Calculated properties

Formula; System; Theory; Remark; Result
an isolated pair of neutral P and Se atoms; lowest electronic state found, spin-unrestricted; scalar-relativistic r2SCAN; -; "difference between the numbers of majority- and minority-spin electrons at 1.1 Å 1; difference between the numbers of majority- and minority-spin electrons at 1.2 Å 1; difference between the numbers of majority- and minority-spin electrons at 1.3 Å 1; difference between the numbers of majority- and minority-spin electrons at 1.4 Å 1; difference between the numbers of majority- and minority-spin electrons at 1.5 Å 1; difference between the numbers of majority- and minority-spin electrons at 1.6 Å 1"
two-atom system of uncharged He and Pd in free space; spin-polarized (unrestricted), lowest state found; scalar-relativistic r2SCAN; -; "difference between the numbers of majority- and minority-spin electrons at 0.07 Å 0.00; difference between the numbers of majority- and minority-spin electrons at 0.1 Å 0.00; difference between the numbers of majority- and minority-spin electrons at 0.125 Å 0.00; difference between the numbers of majority- and minority-spin electrons at 0.15 Å 0.00; difference between the numbers of majority- and minority-spin electrons at 0.2 Å 0.00; difference between the numbers of majority- and minority-spin electrons at 0.25 Å 0.00"
two-atom system of uncharged Be and Mg in free space; spin-polarized (unrestricted), lowest state found; scalar-relativistic PBE0; unlike r2SCAN's; difference between the numbers of majority- and minority-spin electrons at 2 Å 0.00
two-atom system of uncharged Na and Cs in free space; spin-polarized (unrestricted), lowest state found; scalar-relativistic CCSD(T); unlike r2SCAN's; difference between the numbers of majority- and minority-spin electrons at 0.6 Å 0.00
an isolated pair of neutral P and Mn atoms; lowest electronic state found, spin-unrestricted; scalar-relativistic r2SCAN; -; "difference between the numbers of majority- and minority-spin electrons at 1.1 Å 2; difference between the numbers of majority- and minority-spin electrons at 1.2 Å 2; difference between the numbers of majority- and minority-spin electrons at 1.3 Å 4; difference between the numbers of majority- and minority-spin electrons at 1.4 Å 2; difference between the numbers of majority- and minority-spin electrons at 1.5 Å 4; difference between the numbers of majority- and minority-spin electrons at 1.6 Å 4"
two-atom system of uncharged B and Rb in free space; spin-polarized (unrestricted), lowest state found; scalar-relativistic MP2; unlike r2SCAN's; "difference between the numbers of majority- and minority-spin electrons at 0.125 Å 2; difference between the numbers of majority- and minority-spin electrons at 0.15 Å 2; difference between the numbers of majority- and minority-spin electrons at 0.2 Å 0.00; difference between the numbers of majority- and minority-spin electrons at 0.25 Å 0.00; difference between the numbers of majority- and minority-spin electrons at 0.3 Å 0.00"
two-atom system of uncharged Nb and Hg in free space; spin-polarized (unrestricted), lowest state found; scalar-relativistic r2SCAN; -; "difference between the numbers of majority- and minority-spin electrons at 0.35 Å 1; difference between the numbers of majority- and minority-spin electrons at 0.45 Å 3; difference between the numbers of majority- and minority-spin electrons at 0.5 Å 3; difference between the numbers of majority- and minority-spin electrons at 0.6 Å 3; difference between the numbers of majority- and minority-spin electrons at 0.7 Å 3; difference between the numbers of majority- and minority-spin electrons at 0.8 Å 3"
two-atom system of uncharged Cs and Hf in free space; spin-polarized (unrestricted), lowest state found; scalar-relativistic r2SCAN; -; "difference between the numbers of majority- and minority-spin electrons at 1 Å 1; difference between the numbers of majority- and minority-spin electrons at 1.1 Å 1; difference between the numbers of majority- and minority-spin electrons at 1.2 Å 1; difference between the numbers of majority- and minority-spin electrons at 1.3 Å 3; difference between the numbers of majority- and minority-spin electrons at 1.4 Å 5; difference between the numbers of majority- and minority-spin electrons at 1.5 Å 3"
two-atom system of uncharged As and Pb in free space; spin-polarized (unrestricted), lowest state found; scalar-relativistic r2SCAN; -; "difference between the numbers of majority- and minority-spin electrons at 0.9 Å 1; difference between the numbers of majority- and minority-spin electrons at 1 Å 1; difference between the numbers of majority- and minority-spin electrons at 1.1 Å 1; difference between the numbers of majority- and minority-spin electrons at 1.2 Å 1; difference between the numbers of majority- and minority-spin electrons at 1.3 Å 1; difference between the numbers of majority- and minority-spin electrons at 1.4 Å 1"
an isolated pair of neutral Se and Pb atoms; lowest electronic state found, spin-unrestricted; scalar-relativistic Hartree-Fock; unlike r2SCAN's; "difference between the numbers of majority- and minority-spin electrons at 0.4 Å 4; difference between the numbers of majority- and minority-spin electrons at 0.45 Å 4; difference between the numbers of majority- and minority-spin electrons at 0.5 Å 4; difference between the numbers of majority- and minority-spin electrons at 0.6 Å 4"
two-atom system of uncharged H and Sc in free space; spin-polarized (unrestricted), lowest state found; scalar-relativistic r2SCAN; -; "difference between the numbers of majority- and minority-spin electrons at 1.2 Å 0.00; difference between the numbers of majority- and minority-spin electrons at 1.3 Å 0.00; difference between the numbers of majority- and minority-spin electrons at 1.4 Å 2"
two-atom system of uncharged Se and W in free space; spin-polarized (unrestricted), lowest state found; scalar-relativistic CCSD(T); unlike r2SCAN's; "difference between the numbers of majority- and minority-spin electrons at 1.3 Å 2; difference between the numbers of majority- and minority-spin electrons at 1.4 Å 2; difference between the numbers of majority- and minority-spin electrons at 1.5 Å 2; difference between the numbers of majority- and minority-spin electrons at 1.6 Å 2; difference between the numbers of majority- and minority-spin electrons at 1.8 Å 2"
two-atom system of uncharged C and Co in free space; spin-polarized (unrestricted), lowest state found; scalar-relativistic LDA; unlike r2SCAN's; "difference between the numbers of majority- and minority-spin electrons at 0.2 Å 1; difference between the numbers of majority- and minority-spin electrons at 0.35 Å 1; difference between the numbers of majority- and minority-spin electrons at 0.4 Å 1; difference between the numbers of majority- and minority-spin electrons at 0.5 Å 1"
two-atom system of uncharged Ar and V in free space; spin-polarized (unrestricted), lowest state found; scalar-relativistic ωB97M-V; unlike r2SCAN's; "difference between the numbers of majority- and minority-spin electrons at 0.25 Å 1; difference between the numbers of majority- and minority-spin electrons at 1.1 Å 3; difference between the numbers of majority- and minority-spin electrons at 1.3 Å 3; difference between the numbers of majority- and minority-spin electrons at 1.4 Å 3; difference between the numbers of majority- and minority-spin electrons at 1.5 Å 3; difference between the numbers of majority- and minority-spin electrons at 1.6 Å 3"
an isolated pair of neutral K and Cu atoms; lowest electronic state found, spin-unrestricted; scalar-relativistic CCSD(T); unlike r2SCAN's; difference between the numbers of majority- and minority-spin electrons at 0.6 Å 0.00
two-atom system of uncharged Mg and Rb in free space; spin-polarized (unrestricted), lowest state found; scalar-relativistic Hartree-Fock; unlike r2SCAN's; difference between the numbers of majority- and minority-spin electrons at 0.8 Å 3
two-atom system of uncharged Sc and Kr in free space; spin-polarized (unrestricted), lowest state found; scalar-relativistic r2SCAN; spin-contaminated, so the true ground state's may differ; "difference between the numbers of majority- and minority-spin electrons at 2.2 Å 1; difference between the numbers of majority- and minority-spin electrons at 2.4 Å 1; difference between the numbers of majority- and minority-spin electrons at 2.6 Å 1; difference between the numbers of majority- and minority-spin electrons at 2.8 Å 1; difference between the numbers of majority- and minority-spin electrons at 3 Å 1; difference between the numbers of majority- and minority-spin electrons at 3.25 Å 1"
two-atom system of uncharged Sc and Cs in free space; spin-polarized (unrestricted), lowest state found; scalar-relativistic ωB97M-V; unlike r2SCAN's; "difference between the numbers of majority- and minority-spin electrons at 0.35 Å 4; difference between the numbers of majority- and minority-spin electrons at 1 Å 2"
two-atom system of uncharged Cu and Os in free space; spin-polarized (unrestricted), lowest state found; scalar-relativistic r2SCAN; -; "difference between the numbers of majority- and minority-spin electrons at 0.35 Å 1; difference between the numbers of majority- and minority-spin electrons at 0.4 Å 1; difference between the numbers of majority- and minority-spin electrons at 0.45 Å 1; difference between the numbers of majority- and minority-spin electrons at 0.5 Å 1; difference between the numbers of majority- and minority-spin electrons at 0.7 Å 1; difference between the numbers of majority- and minority-spin electrons at 0.8 Å 3"
an isolated pair of neutral Mg and Mn atoms; lowest electronic state found, spin-unrestricted; scalar-relativistic r2SCAN; -; "difference between the numbers of majority- and minority-spin electrons at 1.2 Å 3; difference between the numbers of majority- and minority-spin electrons at 1.3 Å 3; difference between the numbers of majority- and minority-spin electrons at 1.8 Å 5; difference between the numbers of majority- and minority-spin electrons at 2.6 Å 5; difference between the numbers of majority- and minority-spin electrons at 2.8 Å 5; difference between the numbers of majority- and minority-spin electrons at 3 Å 5"
an isolated pair of neutral Ca and Ir atoms; lowest electronic state found, spin-unrestricted; scalar-relativistic r2SCAN; -; "difference between the numbers of majority- and minority-spin electrons at 0.3 Å 1; difference between the numbers of majority- and minority-spin electrons at 0.35 Å 1; difference between the numbers of majority- and minority-spin electrons at 0.4 Å 1; difference between the numbers of majority- and minority-spin electrons at 0.45 Å 1; difference between the numbers of majority- and minority-spin electrons at 0.5 Å 1; difference between the numbers of majority- and minority-spin electrons at 0.6 Å 1"
two-atom system of uncharged Te and Ba in free space; spin-polarized (unrestricted), lowest state found; scalar-relativistic LDA; unlike r2SCAN's; difference between the numbers of majority- and minority-spin electrons at 0.6 Å 4
an isolated pair of neutral C and Ba atoms; lowest electronic state found, spin-unrestricted; scalar-relativistic r2SCAN; -; "difference between the numbers of majority- and minority-spin electrons at 0.15 Å 2; difference between the numbers of majority- and minority-spin electrons at 0.2 Å 2; difference between the numbers of majority- and minority-spin electrons at 0.25 Å 2; difference between the numbers of majority- and minority-spin electrons at 0.3 Å 0.00; difference between the numbers of majority- and minority-spin electrons at 0.35 Å 0.00; difference between the numbers of majority- and minority-spin electrons at 0.4 Å 0.00"
an isolated pair of neutral O atoms; lowest electronic state found, spin-unrestricted; scalar-relativistic r2SCAN; -; "difference between the numbers of majority- and minority-spin electrons at 0.07 Å 2; difference between the numbers of majority- and minority-spin electrons at 0.1 Å 2; difference between the numbers of majority- and minority-spin electrons at 0.125 Å 2; difference between the numbers of majority- and minority-spin electrons at 0.15 Å 2; difference between the numbers of majority- and minority-spin electrons at 0.2 Å 2; difference between the numbers of majority- and minority-spin electrons at 0.3 Å 2"